Calculated properties

Formula  Symmetry  Method  Result
Hf2Ti3Ni2  C2/m  r2SCAN meta-GGA  shortest Ti–Ni distance 2.33 Å; shortest Hf–Ni distance 2.66 Å
V2Ni6Rh  C2/m  r2SCAN meta-GGA  Re εr at 633 nm wavelength -7.1; imaginary part of the dielectric function at 633 nm 48